Computed values

formula, system, functional, remark, "A_iso(61Ni) of the atom with the highest spin population, q = -2 [MHz]"
Ni on Si's site near the interface of pseudomorphic Si0.75Ge0.25 on Si(001), "Δz = 1.9 Å into Si from interface 1, site with coordination 4 (all Si)", HSE06, one site in one model; this method missed its lab check, 21.2